According to binary-encounter-Bethe (BEB) theory on G0W0 levels//ωB97X-D3(BJ), gaseous In(NHMe) (name: (methylamido)indium) (remark: not checked against measurements) has a 70 eV total electron ionisation (EI) cross-section of 10.9 Å², a 100 eV total electron ionisation (EI) cross-section of 10.5 Å², a 200 eV total electron ionisation (EI) cross-section of 8.49 Å², a 500 eV total electron ionisation (EI) cross-section of 5.12 Å² and a 1000 eV total electron ionisation (EI) cross-section of 3.16 Å².
According to binary-encounter-Bethe (BEB) theory on G0W0 levels//ωB97X-D3(BJ), gaseous WCl5(C2H4) (name: pentachloro(ethylene)tungsten) (remark: not checked against measurements) has a 70 eV total electron ionisation (EI) cross-section of 28.0 Å², a 100 eV total electron ionisation (EI) cross-section of 26.8 Å², a 200 eV total electron ionisation (EI) cross-section of 20.7 Å², a 500 eV total electron ionisation (EI) cross-section of 11.9 Å² and a 1000 eV total electron ionisation (EI) cross-section of 7.14 Å².
At the binary-encounter-Bethe (BEB) theory on G0W0 levels//ωB97X-D3(BJ) level, gaseous Nb(SiMe3)F4 (name: tetrafluoro(trimethylsilyl)niobium) (remark: not checked against measurements) shows a 70 eV total electron ionisation (EI) cross-section of 20.9 Å², a 100 eV total electron ionisation (EI) cross-section of 21.1 Å², a 200 eV total electron ionisation (EI) cross-section of 17.6 Å², a 500 eV total electron ionisation (EI) cross-section of 10.9 Å² and a 1000 eV total electron ionisation (EI) cross-section of 6.71 Å².
At the binary-encounter-Bethe (BEB) theory on G0W0 levels//ωB97X-D3(BJ) level, gaseous Nb(NtBu)Cl2 (name: (tert-butylimido)dichloroniobium) (remark: not checked against measurements) shows a 70 eV total electron ionisation (EI) cross-section of 25.4 Å², a 100 eV total electron ionisation (EI) cross-section of 24.5 Å², a 200 eV total electron ionisation (EI) cross-section of 19.2 Å², a 500 eV total electron ionisation (EI) cross-section of 11.2 Å² and a 1000 eV total electron ionisation (EI) cross-section of 6.73 Å².
According to binary-encounter-Bethe (BEB) theory on G0W0 levels//ωB97X-D3(BJ), gaseous MoHF3 (name: trifluorohydridomolybdenum) (remark: not checked against measurements) has a 70 eV total electron ionisation (EI) cross-section of 8.22 Å², a 100 eV total electron ionisation (EI) cross-section of 8.60 Å², a 200 eV total electron ionisation (EI) cross-section of 7.65 Å², a 500 eV total electron ionisation (EI) cross-section of 4.95 Å² and a 1000 eV total electron ionisation (EI) cross-section of 3.13 Å².
At the binary-encounter-Bethe (BEB) theory on G0W0 levels//ωB97X-D3(BJ) level, gaseous TeH(CF3) (name: hydrido(trifluoromethyl)tellurium) (remark: not checked against measurements) shows a 70 eV total electron ionisation (EI) cross-section of 9.85 Å², a 100 eV total electron ionisation (EI) cross-section of 9.87 Å², a 200 eV total electron ionisation (EI) cross-section of 8.29 Å², a 500 eV total electron ionisation (EI) cross-section of 5.15 Å² and a 1000 eV total electron ionisation (EI) cross-section of 3.20 Å².
According to binary-encounter-Bethe (BEB) theory on G0W0 levels//ωB97X-D3(BJ), gaseous Pd(allyl)(OH) (name: (allyl)(hydroxo)palladium) (remark: not checked against measurements) has a 70 eV total electron ionisation (EI) cross-section of 16.7 Å², a 100 eV total electron ionisation (EI) cross-section of 16.5 Å², a 200 eV total electron ionisation (EI) cross-section of 13.5 Å², a 500 eV total electron ionisation (EI) cross-section of 8.18 Å² and a 1000 eV total electron ionisation (EI) cross-section of 5.02 Å².
At the binary-encounter-Bethe (BEB) theory on G0W0 levels//ωB97X-D3(BJ) level, gaseous MoO2(NEt2) (name: (diethylamido)dioxomolybdenum) (remark: not checked against measurements) shows a 70 eV total electron ionisation (EI) cross-section of 21.5 Å², a 100 eV total electron ionisation (EI) cross-section of 21.3 Å², a 200 eV total electron ionisation (EI) cross-section of 17.4 Å², a 500 eV total electron ionisation (EI) cross-section of 10.4 Å² and a 1000 eV total electron ionisation (EI) cross-section of 6.37 Å².
According to binary-encounter-Bethe (BEB) theory on G0W0 levels//ωB97X-D3(BJ), gaseous GaCl2(NEt2) (name: dichloro(diethylamido)gallium) (remark: not checked against measurements) has a 70 eV total electron ionisation (EI) cross-section of 23.1 Å², a 100 eV total electron ionisation (EI) cross-section of 22.4 Å², a 200 eV total electron ionisation (EI) cross-section of 17.9 Å², a 500 eV total electron ionisation (EI) cross-section of 10.7 Å² and a 1000 eV total electron ionisation (EI) cross-section of 6.60 Å².
At the binary-encounter-Bethe (BEB) theory on G0W0 levels//ωB97X-D3(BJ) level, gaseous Ru(O)H2 (name: dihydridooxoruthenium) (remark: not checked against measurements) shows a 70 eV total electron ionisation (EI) cross-section of 8.35 Å², a 100 eV total electron ionisation (EI) cross-section of 8.26 Å², a 200 eV total electron ionisation (EI) cross-section of 6.82 Å², a 500 eV total electron ionisation (EI) cross-section of 4.15 Å² and a 1000 eV total electron ionisation (EI) cross-section of 2.56 Å².
According to binary-encounter-Bethe (BEB) theory on G0W0 levels//ωB97X-D3(BJ), gaseous NMe3 (name: trimethylamine) (remark: not checked against measurements) has a 70 eV total electron ionisation (EI) cross-section of 11.7 Å², a 100 eV total electron ionisation (EI) cross-section of 11.4 Å², a 200 eV total electron ionisation (EI) cross-section of 9.03 Å², a 500 eV total electron ionisation (EI) cross-section of 5.28 Å² and a 1000 eV total electron ionisation (EI) cross-section of 3.20 Å².